According to harmonic transition-state theory on rev-vdW-DF2, the surface step cyclo[CH(SiCl2)CHCHCHCH]* → (Cp)* + SiCl2* on the Ru/Si-terminated CsCl-type RuSi(110) surface (remark: this method missed its lab check on barriers) has a log10 of the rate constant of the forward reaction in s⁻¹ at 200 °C of 2.8, a log10 of the rate constant of the forward reaction in s⁻¹ at 300 °C of 4.6, a log10 of the rate constant of the forward reaction in s⁻¹ at 400 °C of 5.9 and a common logarithm of the rate constant of the back reaction in s⁻¹ per site, at 300 °C and unit coverages of 6.9.